Computed values

InP (F-43m) with Si on 1.56% of the In sites (3.1×10²⁰ cm⁻³), periodic array of neutral dopants, at the undoped r2SCAN+rVV10 lattice, no spin-orbit coupling by TASK on r2SCAN geometries (remark: not checked against measurements) => dopant scattering potential for electrons (rms matrix element times cell volume, between states 0.93 Å⁻¹ apart and 0.88 eV from the band edge) 200 eV Å³
MoHCp adsorbed on Mo/Si-terminated tetragonal MoSi2(110) by rev-vdW-DF2 => Mo-H bond length within the adsorbate 1.88 Å
gas-phase oxidative-addition pathway from RhCl(CO) + N$_{2}$H$_{4}$ to Rh(NH$_{2}$)$_{2}$Cl(CO) by ωB97M-V//ωB97X-D3(BJ) (remark: this method missed its lab check on activation energies; spin-contaminated; a far lower saddle may exist) => activation enthalpy at 298 K (from separated reactants, singlet path) 82.9 kJ/mol
cleavage of the Si–N bond by HF in water for the Si(OH)$_{3}$-NHSi(CH$_{3}$)$_{3}$ cluster model of SiCN, plus 3 explicit H2O, etchant conc. 1 M, proceeding associatively by PBE0-D3(BJ)/SMD//B3LYP-D4 (remark: this method missed its lab check) => Gibbs energy of the reactant complex relative to the separated reactants (25 °C) 5.0 kJ/mol, Gibbs energy of the first transition state relative to the separated reactants (Si-F forms, 25 °C) 28.0 kJ/mol, Gibbs energy of the intermediate relative to the separated reactants (adduct, 25 °C) -16.5 kJ/mol, Gibbs energy of the second transition state relative to the separated reactants (Si-N breaks, 25 °C) -0.3 kJ/mol, Gibbs energy of the product complex relative to the separated reactants (25 °C) -39.2 kJ/mol